Computed values

Formula	Symmetry	Theory	Remark	Energy relative to the composition-weighted average of MgGeTe$_3$ and ZnGeTe$_3$ in their Pm forms [meV atom⁻¹]
MgZnGe$_2$Te$_6$	Pm	PBE	doubtful: it includes the strain energy of another functional's geometry	2.261